Computed values

We ran ωB97M-V/SMD//B3LYP-D4 on the first transition state in the aqueous cleavage of the Si-O bond of SiH3-OSiH3 (a cluster model of hydrogen silsesquioxane) by HF2⁻ (3 further explicit waters, etchant at 1 mol/L, associative path; at this point: Si-F forms and 2 H transfers) and found that its Wiberg bond index of the Si–O bond to the leaving group is 0.67, its q_IAO(central Si) is 1.02 e, its partial charge on the leaving oxygen from intrinsic atomic orbital analysis is -1.01 e and its Wiberg index for the partially formed Si-F bond is 0.19.

We ran PBEsol on r2SCAN+rVV10 geometries on hafnium substituted on the zirconium site at the 180° domain wall on (110) in ferroelectric Pca2_1 Hf₀.₅Zr₀.₅O₂ (with the tetragonal pattern reversed and the polar layers in register, cations ordered in planes that alternate along c, charge 0, defect at (0, 0.5, 0.5) of the non-polar parent's cell, one defect per 74 Å² of wall, wall moving with oxygen crossing the cation plane) (remark: not checked against measurements; depends on the cell's width) and found that its barrier to the wall stepping through the defect in the more favorable direction is 0.276 eV, its barrier to the wall stepping through the defect in the less favorable direction is 0.276 eV, its Ea for domain-wall motion past the defect (overall, easy direction) is 0.276 eV, its largest overall uphill energy for the domain wall to get past the defect, harder of the two directions is 0.276 eV and its barrier to domain-wall motion in the defect-free reference, same wall area is 0.256 eV.

We ran transition-state theory on optB88-vdW//r2SCAN+rVV10 on the reaction O-[C4H12NSi]* + Zr(NMe2)4 → O-Zr(NMe2)3* + [C4H12NSi]NMe2 (Zr(NMe2)4 = tetrakis(dimethylamido)zirconium) at a full inhibitor layer of bis(dimethylamino)dimethylsilane (bound by SiMe2(NMe2)2 + H* → SiC4H12N* + C2H7N; 2.1 per nm²), less one molecule per cell, on amorphous SiO₂ surface with an OH density of 4.1 nm⁻² (1.45 nm² cell, gas at 10 Pa) (remark: not checked against measurements; one patch of a glass that a learned potential made; the reference layer relaxed to a lower form; the slab has a lower form; with estimated vibrations) and found that its log10 of the net rate per site in s⁻¹ at 150 °C, ignoring competing reactions is -10.2, its log10 of the net rate per site in s⁻¹ at 250 °C, ignoring competing reactions is -9.3 and its log10 of the net rate per site in s⁻¹ at 350 °C, ignoring competing reactions is -8.6.

When an O atom (bonded to 3 In and 1 Zn; 3.90 Å from the defect) at an O vacancy holding two H (charge 0; as two H on metals; the missing O was bonded to 3 In and 1 Ga; nearest metals In at 2.2 Å, In at 2.2 Å, In at 2.2 Å, Ga at 2.3 Å and In at 3.1 Å) in a-In–Ga–Zn–O with cation ratio In:Ga:Zn = 4:1:1 is calculated with DFT (r2SCAN) (remark: not checked against measurements; a learned potential made the glass; with the core hole its sign may differ), the initial-state O 1s core-level binding energy shift relative to the O average in the defect-free film is 0.14 eV and the O 1s binding energy shift in the initial-state approximation, relative to the same atom without the defect is 0.20 eV.

When Cp adsorbed on Ni-terminated δ-Ni2Si(100) (axes b < a < c) is calculated with r2SCAN+rVV10//rev-vdW-DF2 (remark: the same calculation in rev-vdW-DF2 missed its lab check), the ΔEf [CH₄(g)/H₂(g) reference] is 5.12 eV.

When the reaction 1/2 H2(g) → H(surface) on clean surface of amorphous InGaZnO₄ following hydrogen adsorption to a coverage of 15.5 atoms/nm² (1.16 nm² cell) is calculated with HSE06//r2SCAN+rVV10 (remark: not checked against measurements; a rebuilt layer, which a real surface needn't reach; electrons probably enter the slab's conduction band, so it's sensitive to the cell and method; one patch of a glass that a learned potential made), the coverage-averaged reaction energy, 0 → this coverage is -0.30 eV and the average reaction energy from 12.0 per nm² to this coverage is 0.03 eV.

When the gas-phase dissociative electron attachment e⁻ + InMe3(PH3) → InMe2(PH3) + CH3⁻ is calculated with r2SCAN-D4//ωB97X-D3(BJ) (remark: not checked against measurements), the thermodynamic energy threshold E_thr at 0 K is 2.59 eV.

When an O vacancy (charge +1; the missing O was bonded to 2 In and 2 Zn; nearest metals In at 2.1 Å, Zn at 2.2 Å, In at 2.3 Å, Zn at 2.5 Å and Zn at 3.5 Å) in amorphous In-Ga-Zn oxide (In:Ga:Zn = 2:1:1) is calculated with HSE06 on r2SCAN geometries (remark: not checked against measurements; a learned potential made the glass; it may ionize in a larger cell; this form is never the stable one in HSE06), the square root of the second central moment of the full EPR spectrum due to In, Ga and H hyperfine interactions is 206.0 mT, the standard deviation σ of the entire In, Ga and H hyperfine pattern in ESR after removing the nucleus with the largest contribution is 86.9 mT and the spin delocalization (participation ratio, fraction of the ~170-atom cell) is 0.074.

We ran DFT-PBEsol on the D023 Al3Zr(114) / 4 atomic planes of hcp Ru(0001) / D023 Al3Zr(114) junction (listed from the bottom up, matched at 2:18:2 surface cells, strained by up to 3%, close-packed rows parallel, the two leads aligned) (remark: the same calculation in r2SCAN missed its lab check; an idealized interface; a lower structure may exist) and found that its Wa(Ru/top Al₃Zr) is 4.49 J/m^2.

When N on O's site in monoclinic HfO2 (P21/c) (on the O site with 4 Hf neighbours at a mean 2.20 Å, net spin 1 μB at charge 0 and 0 μB at charge -1, in a metastable form at charge 0) is calculated with DFT (r2SCAN) (remark: one charge is never the lowest (negative U); the host also self-traps holes; from an extrapolated curve; such barriers missed their lab check, and real ones can be far lower), the classical hole capture barrier at charge -1 from the configuration coordinate diagram is 0.01 eV and the nonradiative hole capture barrier in the Marcus approximation, charge state -1 before capture is 0.02 eV.

When the Ge interstitial in cubic yttrium oxide (Ia3̄) (in the lowest form on its migration path) is calculated with DFT-PBEsol (remark: a rival form or path lies close; not checked against measurements), the minimum principal component of the elastic dipole tensor for q = 0 (positive = expansive) is 9.7 eV, the median of the three elastic dipole tensor eigenvalues for the defect with charge 0 (positive when the crystal tends to expand) is 16.0 eV and the largest eigenvalue of the defect force-dipole tensor at charge 0 (positive when the defect expands the lattice) is 23.1 eV.

When Si0.5Ge0.5(100)-(2×1), with one H on each dimer atom, after adsorbing 0.8 O per nm² (1.23 nm² cell) is calculated with HSE06//r2SCAN+rVV10 (remark: a rebuilt layer, which a real surface needn't reach; one random arrangement of the alloy; r2SCAN+rVV10 missed its lab check on level shifts), the energy of the highest occupied electronic state in the slab's upper half, with the vacuum level at zero is -5.32 eV and the conduction band edge of the slab's upper half on the absolute (vacuum) scale is -3.35 eV.

When perovskite CaTiO3 with 1 Mg for Ti and 2 Ta for Ti in 8 formula units (lowest arrangement found, stress-free, space group P1) is calculated with r2SCAN+rVV10 (remark: not checked against measurements), the effective coordination number (ECoN) of Ti is 5.8, the maximum Ti displacement from the ideal position is 0.12 Å, the average Mg–ligand bond length is 2.047 Å, the shortest Mg bond length is 2.027 Å, the effective coordination number (ECoN) of Mg is 6 and the maximum Mg displacement from the ideal position is 0.01 Å.

When the gas-phase dissociative ionization e⁻ + LaCl3(NCMe) → LaCl2(NCMe)⁺ + Cl + 2 e⁻ (NCMe: acetonitrile) is calculated with B2GP-PLYP-D3(BJ)//ωB97X-D3(BJ) (remark: not checked against measurements), the thermodynamic energy threshold E_thr at 0 K is 10.47 eV.

We ran r2SCAN on r2SCAN+rVV10 geometries on a C atom (in CH3Cl2Si; bonded to 3 H and Si) of reacted SiMeCl3 (split into CH3Cl2Si (on Ni) and Cl (on Al and Ni)) on bare NiAl(110) (coverage 1.08 per nm²) (remark: other products may be lower) and found that its ground-state QTAIM charge of C is -0.77 e, its final-state Bader charge of C, including the core-hole charge is -1.41 e and its extra electrons in the adsorbate's Bader volumes with the core hole relative to the ground state (overestimate of charge transfer) is 0.63.

When a free-standing 1.02 nm thick (100) film of scandium trialuminide (Al₃Sc) (Pm3̄m) (5 atomic layers, both faces Al-terminated, with 6 N atoms/nm² adsorbed in an ordered layer on the top face, 300 K, current along [010]) is calculated with PBEsol on rescaled r2SCAN geometries (remark: not checked against measurements), the ballistic conductance per unit width for a Fermi level shift of -0.2 eV is 7.38 G₀/nm, the ballistic conductance per unit width for a Fermi level shift of -0.1 eV is 6.95 G₀/nm, the ballistic conductance per unit width for a Fermi level shift of +0.1 eV is 5.28 G₀/nm and the ballistic conductance per unit width for a Fermi level shift of +0.2 eV is 5.00 G₀/nm.